The reaction O-H* + IMe → O* and (IMe·H)* (IMe = 1,3-dimethylimidazol-2-ylidene) on OH-terminated amorphous SiO2 (4.1 OH nm⁻²) (1.45 nm² supercell, gas pressure 10 Pa) was studied in transition-state theory on r²SCAN+rVV10 (remark: this method missed its lab check on sticking probabilities; no saddle was found; one patch of a glass that a learned potential made; the product can fall back, so it assumes a further step that takes 1 s; the reference surface relaxed to a lower form; the slab has a lower form), where its log10(net TOF / s⁻¹) at 150 °C, without competing reactions equals 4.4, its log10(net TOF / s⁻¹) at 250 °C, without competing reactions equals 4.4, its log10(net TOF / s⁻¹) at 350 °C, without competing reactions equals 2.9 and its log10(net TOF / s⁻¹) at 450 °C, without competing reactions equals 0.7.